First-principles data

| Compound | Symmetry | Case | observed | Method | Theoretical band-gap energy [eV] |
|---|---|---|---|---|---|
| NbWMo4 | Cmmm, orthorhombic | - | - | GGA-PBEsol | 0.0 |
| RuPt2CoGe2 | P-6m2, hexagonal | - | - | HSE | 0.0 |
| cesium manganese chloride | Pm-3m, cubic | -3% (001) biaxial strain | - | HSE | 5.5 |
| Ir3CuAl4 | I4/mmm | I4/mmm order with 50% unlike pairs | - | r²SCAN | 0.0 |
| In4GaScAs6 | Pmm2 | - | - | vdW-DF | 0.4 |
| Rb2CrCl2Br2 | I4/mmm | spins alternating (101) planes | - | GGA-PBEsol | 0.0 |
| Ag3Sn2Sb | P4/mmm, tetragonal | - | - | rSCAN | 0.0 |
| InB2P2Sb | P3m1 | on the lattice of GaB2P2Sb | - | HSE | 0.0 |
| TiZrBi | P4/nmm, tetragonal | constrained to the ScZrBi lattice | - | optB86b-vdW+U+SOC | 0.0 |
| strontium zirconate | Pnma, orthorhombic | +3% equibiaxial strain in (100), other strain components zero | - | vdW-DF3-opt2 | 3.5 |
| 2H-silver aluminate | - | +2.4% (11-20) biaxial strain | unstrained AgAlO2 (β, cristobalite type): band gap 2.83 eV | MS0 | 1.4 |
| MgB4 | Pnma | +3.6% biaxial strain in the (001) plane, other dimensions held | - | HSE | 0.5 |